DFT results

When K2LiNbO4 in P2_1, no. 4 is calculated with r²SCAN, the ρ is 3.11 g/cm^3, the decomposition energy (negative if stable) is 24 meV/atom and the atomization energy per atom is 5.08 eV atom⁻¹. We ran r²SCAN on SrCu2Ge2 in I4/mmm, no. 139 and found that its ρ is 6.49 g/cm^3, its decomposition energy (negative if stable) is -15 meV/atom, its atomization energy per atom is 3.87 eV atom⁻¹ and its total density of states (TDOS) at EF is 0.31 per eV per atom. We ran r²SCAN on Nb2WHTe6 in Cm, no. 8 and found that its ρ is 7.41 g/cm^3, its decomposition energy (negative if stable) is 9 meV/atom and its atomization energy per atom is 4.08 eV atom⁻¹. We ran r²SCAN on Mg2AuZn3 in P63/mmc and found that its ρ is 7.42 g/cm^3, its decomposition energy (negative if stable) is -28 meV/atom, its atomization energy per atom is 2.19 eV atom⁻¹ and its total density of states (TDOS) at EF is 0.25 per eV per atom. When ordered KNaSe1.5S1.5 in P2_1, no. 4 is calculated with r2SCAN+rVV10, the ρ is 3.02 g/cm^3, the decomposition energy (negative if stable) is 21 meV/atom and the atomization energy per atom is 3.02 eV atom⁻¹. We ran r²SCAN on LiYAu4 in F-43m and found that its ρ is 12.46 g/cm^3, its decomposition energy (negative if stable) is 147 meV/atom, its atomization energy per atom is 3.77 eV atom⁻¹ and its total density of states (TDOS) at EF is 0.50 per eV per atom. When Na2Li3Hg2Bi5 in I4mm, no. 107 is calculated with r²SCAN, the ρ is 8.11 g/cm^3, the decomposition energy (negative if stable) is 33 meV/atom, the atomization energy per atom is 1.92 eV atom⁻¹ and the total density of states (TDOS) at EF is 0.30 per eV per atom. When TiRu3B in Pm-3m, no. 221 is calculated with r²SCAN, the ρ is 9.18 g/cm^3, the decomposition energy (negative if stable) is 176 meV/atom, the atomization energy per atom is 6.29 eV atom⁻¹ and the total density of states (TDOS) at EF is 0.41 per eV per atom. We ran r²SCAN on BaIn2Te4 in Cccm, no. 66 and found that its ρ is 5.33 g/cm^3, its decomposition energy (negative if stable) is -56 meV/atom and its atomization energy per atom is 3.26 eV atom⁻¹. When NaTl2Sn in P4/mmm, no. 123 is calculated with r²SCAN, the ρ is 8.39 g/cm^3, the decomposition energy (negative if stable) is 58 meV/atom, the atomization energy per atom is 2.20 eV atom⁻¹ and the total density of states (TDOS) at EF is 0.37 per eV per atom. We ran r²SCAN on KCaRh4As4 in Cmmm, no. 65 and found that its ρ is 6.66 g/cm^3, its decomposition energy (negative if stable) is 54 meV/atom, its atomization energy per atom is 4.36 eV atom⁻¹ and its total density of states (TDOS) at EF is 0.45 per eV per atom. When KNa2B3O6 in Cc is calculated with r²SCAN, the ρ is 2.46 g/cm^3 and the atomization energy per atom is 5.65 eV atom⁻¹. When In2GeS2 in R-3m is calculated with r2SCAN+rVV10, the ρ is 4.73 g/cm^3 and the atomization energy per atom is 3.65 eV atom⁻¹. When Hf3TiBN3 in Pm-3m, no. 221 is calculated with r²SCAN, the ρ is 11.29 g/cm^3, the atomization energy per atom is 7.14 eV atom⁻¹ and the total density of states (TDOS) at EF is 0.35 per eV per atom. When ReAlSi in Cm, no. 8 is calculated with r2SCAN+rVV10, the ρ is 9.98 g/cm^3 and the atomization energy per atom is 5.95 eV atom⁻¹. When CaScCo4Si4 in P4/mmm, no. 123 is calculated with r²SCAN, the ρ is 5.12 g/cm^3, the decomposition energy (negative if stable) is 7 meV/atom, the atomization energy per atom is 5.00 eV atom⁻¹ and the total density of states (TDOS) at EF is 0.42 per eV per atom. We ran r²SCAN on ScAlCO in R-3m, no. 166 and found that its ρ is 3.57 g/cm^3 and its decomposition energy (negative if stable) is 15 meV/atom. When Sr3Be2P2F4 in I4/mmm, no. 139 is calculated with r²SCAN, the ρ is 3.88 g/cm^3 and the atomization energy per atom is 4.81 eV atom⁻¹. We ran r²SCAN on Pd5H4 in I4/m, no. 87 and found that its ρ is 10.49 g/cm^3, its decomposition energy (negative if stable) is 29 meV/atom, its atomization energy per atom is 3.38 eV atom⁻¹ and its total density of states (TDOS) at EF is 0.24 per eV per atom. When plumbous chloride in P-3m1, no. 164 is calculated with r2SCAN+rVV10, the ρ is 5.01 g/cm^3, the decomposition energy (negative if stable) is 98 meV/atom and the atomization energy per atom is 3.27 eV atom⁻¹. In the lab, PbCl2 (Pnma) shows a density of 5.85 g/cm³ (specific gravity) and a cohesive energy of 2.7 eV per atom. When NaCaSb in Pnma is calculated with r2SCAN+rVV10, the ρ is 3.57 g/cm^3, the decomposition energy (negative if stable) is -33 meV/atom and the atomization energy per atom is 3.01 eV atom⁻¹. When BaIr4Sb12 in Im-3, no. 204 is calculated with r²SCAN, the ρ is 9.35 g/cm^3, the decomposition energy (negative if stable) is 53 meV/atom, the atomization energy per atom is 4.05 eV atom⁻¹ and the total density of states (TDOS) at EF is 0.67 per eV per atom. When LaCdIn in P-62m, no. 189 is calculated with r²SCAN, the ρ is 7.25 g/cm^3, the decomposition energy (negative if stable) is 51 meV/atom, the atomization energy per atom is 3.04 eV atom⁻¹ and the total density of states (TDOS) at EF is 0.15 per eV per atom. When CaCu in P6_3/mmc, no. 194 is calculated with r2SCAN+rVV10, the ρ is 3.29 g/cm^3, the decomposition energy (negative if stable) is 13 meV/atom, the atomization energy per atom is 3.24 eV atom⁻¹ and the total density of states (TDOS) at EF is 0.50 per eV per atom. As measured, CaCu (α, Pnma) has a density of 3.52 g/cm³ (X-ray diffraction). When dicesium cerium hexachloride in P-3m1, no. 164 is calculated with r2SCAN+rVV10, the ρ is 3.60 g/cm^3, the decomposition energy (negative if stable) is -86 meV/atom and the atomization energy per atom is 3.96 eV atom⁻¹. We ran r²SCAN on PrCdCo2O6 in R32, no. 155 and found that its ρ is 7.28 g/cm^3, its decomposition energy (negative if stable) is 79 meV/atom and its total density of states (TDOS) at EF is 0.50 per eV per atom. When Ge2Se3Cl2 in Imm2, no. 44 is calculated with r2SCAN+D4, the ρ is 3.82 g/cm^3. When TlMgTa2O6 in R3 is calculated with r²SCAN, the ρ is 9.23 g/cm^3, the decomposition energy (negative if stable) is 320 meV/atom, the atomization energy per atom is 6.18 eV atom⁻¹ and the total density of states (TDOS) at EF is 0.24 per eV per atom. We ran r²SCAN on aluminium in P-3m1, no. 164 and found that its ρ is 2.79 g/cm^3, its decomposition energy (negative if stable) is 15 meV/atom and its total density of states (TDOS) at EF is 0.37 per eV per atom. When Al (fcc, Fm-3m) is measured, the density is 2.7 g/cm³. When GeIrSe in P2_1/c, no. 14 is calculated with r2SCAN+rVV10, the ρ is 10.61 g/cm^3 and the atomization energy per atom is 5.29 eV atom⁻¹. We ran r2SCAN+rVV10 on PNO4 in P2_1/c, no. 14 and found that its ρ is 2.34 g/cm^3, its decomposition energy (negative if stable) is 60 meV/atom and its atomization energy per atom is 4.58 eV atom⁻¹. When defect chalcopyrite cadmium gallium sulfide in I-4, no. 82 is calculated with r²SCAN, the ρ is 3.95 g/cm^3, the decomposition energy (negative if stable) is -30 meV/atom and the atomization energy per atom is 3.50 eV atom⁻¹. When it is measured, the density is 4.03 g/cm³ (defect chalcopyrite).